Computed values

Calculations on [Cr(C6H6O7)(H2O)4]⁺(aq) (octahedral, quartet, ligand bound by 1 alcohol O and 1 carboxyl O, protonated at carboxyl O ×2; ligand, in any protonation state: citrate) with ωB97M-V/SMD//B3LYP-D4 with no outer waters yield a Wiberg bond index (WBI) of the Cr–O(alcohol) bond to the ligand of 0.64, a WBI of the Cr–O bond to the ligand's carboxyl group of 0.47, a smallest WBI between Cr and a coordinated water molecule of 0.25 and a largest Cr–water Wiberg bond order of 0.33.